Simulation summary

According to GGA-PBEsol, the (110) surface of La3Cu2Zn (space group P4/mmm) (7.7 Å film) has a density of states within about 0.2 eV of the Fermi energy of 1.041 states/eV per atom. At the vdW-DF3-opt1 level, a (10-11) slab of W-Ni compound W7Ni6 (space group R-3m) (film 12.2 angstroms in thickness) shows a density of states within about 0.2 eV of the Fermi energy of 1.009 states/eV per atom.